clean GaAs(110), etch step (*AsH)(*F)GaF2 → the surface without it + GaF3(g) (GaF3 leaving; once the site has reacted with 3 HF), in-plane cell area of 1.35 nm² by r2SCAN+rVV10 (remark: it's only for a move to another site; the saddle may be that of another motion; so low a frequency is only rough) => TS imaginary frequency (lower bound) 67 cm-1
CHCCCHCHO* → CHCCCHCO* + H* on Rh(100) by optB88-vdW//rev-vdW-DF2 (remark: the same calculation in rev-vdW-DF2 missed its lab check) => barrier height from the adsorbed reactant to the transition state 0.48 eV
hydroxylated anatase TiO2(001), with 4.7 terminal OH per nm², reaction O-H* + O-Ti(OH)3* → (O)2Ti(OH)2* + H2O (condensation; following O-H* + TiCl4 → O-TiCl3* + HCl and then O-TiCl3* + H2O → O-TiCl2(OH)* + HCl and then O-TiCl2(OH)* + H2O → O-TiCl(OH)2* + HCl and then O-TiCl(OH)2* + H2O → O-Ti(OH)3* + HCl; the grafted Ti is bonded to two O of the surface), 1.28 nm² cell by r2SCAN+rVV10 => Bader charge on the reacting Ti atom in the transition state 2.31 e, Bader charge on the reacting H atom in the transition state 0.65 e
indium gallium zinc oxide [R3m], Ag_In, ordered supercell, charge state 0, 2 unpaired spins, 1E+20 defects/cc, isotropic average by r2SCAN + T-matrix and Boltzmann transport (remark: this method missed its lab check; leaves out scattering by the defect's spin or reorientation; the change in the bonds probably reaches beyond the atoms calculated; the real, disordered material conducts heat much less well) => κL (300 K, defect mass perturbation only) 24.0 W m⁻¹ K⁻¹, lattice thermal conductivity κL at 300 K including only the force-constant perturbation of the defect 22.9 W m⁻¹ K⁻¹
the reaction CH2CHCC* → CHCHCC* + H* on Si/Ti-terminated C54-TiSi2(131) (axes a < b < c) by rev-vdW-DF2 (remark: this method missed its lab check) => barrier height from the adsorbed reactant to the transition state 0.62 eV
surface reaction Si3H8* + Cl* → SiH3SiH2SiH2* + HCl* on an Ni/Si-terminated NiSi(111) slab precovered with 6.9 Cl adatoms per nm², A = 1.16 nm² by harmonic transition-state theory on rev-vdW-DF2 (remark: this method missed its lab check on clean surfaces' barriers; an adsorbed state may be short-lived; the layer rearranges into a higher form than its reference, and a lower one may exist; the surface itself rearranges) => base-10 logarithm of the per-site forward rate constant in s⁻¹ at 200 °C and unit coverages 1.2, base-10 logarithm of the per-site forward rate constant in s⁻¹ at 300 °C and unit coverages 3.2, base-10 logarithm of the per-site forward rate constant in s⁻¹ at 400 °C and unit coverages 4.6
reaction HfCp(NH)Cl2* → HfCp(NH)Cl* + Cl* on Hf/N-terminated HfN(100) by harmonic transition-state theory on optB88-vdW//rev-vdW-DF2 (remark: the same calculation in rev-vdW-DF2 missed its lab check on barriers) => log10 of the forward rate constant in s⁻¹ at 200 °C 11.6, log10 of the forward rate constant in s⁻¹ at 300 °C 11.7, log10 of the forward rate constant in s⁻¹ at 400 °C 11.8, log10 of the reverse rate constant in s⁻¹ at 300 °C, per site at unit coverages 9.1
one Sb atom filling a monovacancy 0.3 Å beneath the Ru(10-11) surface by BEEF-vdW on rescaled rev-vdW-DF2 geometries (remark: the same calculation in rev-vdW-DF2 missed its lab check on pure metals) => formation energy of substitutional Sb at the Ru site relative to SbH3(g) − 3/2 H2(g) and Ru(s) -2.82 eV, segregation energy relative to the equivalent site 4.4 Å below the surface (negative if this site is favored) -2.25 eV